First-principles data

At the DFT-r2SCAN level, the Bi₅Se₈ (001) surface (F4̄3m, no. 216) (6.0 Å thick film) shows a surface energy γ of 0.15 J/m².
According to MACE-MPA-0+D3(BJ) (machine-learned potential), Cu₃VSeS₃ (R3m, no. 160) has a volume of 19.3 Å^3/atom.
At the r2SCAN+D3(BJ)-ATM level, the neutral oxygen self-interstitial (Oᵢ) in Sn₂GeSiO₈ (Imm2, no. 44) (36-atom host supercell, chemical potentials taken from the elemental phases) (remark: doubtful: it includes the strain energy of another functional's geometry) shows a ΔE_f of 2.28 eV.
According to DFT-r2SCAN, the neutral calcium self-interstitial (Caᵢ) in CaMgCu₂P₂ (P3̄m1, no. 164) (24 atoms/cell) has a maximum host-atom displacement Δr_max of 3.054 Å.